AlC₃HfTi₅ [R3m], neutral native titanium interstitial, 40-site supercell by r²SCAN+SOC → mean density of states in a window of roughly ±0.4 eV centred on E_F 0.501 states/eV per atom
AlCo₃Ge₄Y₂ [P4̄m2], neutral missing yttrium atom, 30-site supercell by rVV10 → mean density of states in a window of roughly ±0.4 eV centred on E_F 0.728 states/eV per atom, net μ_spin per cell 0.046 Bohr magnetons, highest spin magnetic moment among all atomic sites 0.032 Bohr magnetons
CNi₆Zn₂ [P4/mmm] by PBEsol (remark: doubtful: the average over energy may be far from the value at the Fermi level itself, and can even change the other way) → mean density of states in a window of roughly ±0.4 eV centred on E_F 0.627 states/eV per atom
RuO2 [Pa-3], Pd substituting for Ru, 1 in 8 by r²SCAN+SOC → mean density of states in a window of roughly ±0.4 eV centred on E_F 0.478 states/eV per atom
Hf₂In₃Ti₄ [C2/m] by r²SCAN+SOC → mean density of states in a window of roughly ±0.4 eV centred on E_F 0.876 states/eV per atom
AsS₅Sc₆ [C2/m] by HSEsol → mean density of states in a window of roughly ±0.4 eV centred on E_F 0.390 states/eV per atom
MgHfZr6 [P4/mmm], neutral Zr-on-Hf antisite, 32-atom cell by r²SCAN-L → mean density of states in a window of roughly ±0.4 eV centred on E_F 1.237 states/eV per atom
ScZr₄ [C2/m] by r²SCAN+SOC → mean density of states in a window of roughly ±0.4 eV centred on E_F 1.384 states/eV per atom